r2SCAN+rVV10 gives monoclinic SnTe5 (tin telluride) (P2/m) an absorption of a small sphere in water (400 to 700 nm) of 11 μm²/μm³ and an absorption of a small sphere in water (700 to 1350 nm) of 3.5 μm²/μm³.
DFT (r2SCAN) gives orthorhombic Sr-Mg-Zn compound SrMgZn10 (Pmmm) an absorption of a small sphere in water (400 to 700 nm) of 10 μm²/μm³ and an absorption of a small sphere in water (700 to 1350 nm) of 3.6 μm²/μm³.